Formula; Case; Functional; Remark; Result
near-interfacial oxygen vacancy in the HfSiO4/Si(001) system; 7.4 Å into amorphous HfSiO4 from interface 2, the lower Si(001) face against HfSiO4, site bonded to 1 Hf + 1 Si; TASK; "one site in one model; not converged with the cell's size; a lower structure may be missing; the same calculation in HSE06 missed its lab check"; (+2/0) charge transition level above the Si VBM 0.07 eV
interstitial Si near the interface of SiO2 on Si(001) (model 3); 5.4 Å into the Si from interface 1, bonded to 4 Si at charge +2, bonded to 4 Si at charge -1; HISS; "one site in one model; a metastable level in HSE06; the defect moves or rebonds away from this site; its depth differs with its charge; the same calculation in HSE06 missed its lab check"; (+1/0) charge transition level above the Si VBM 0.66 eV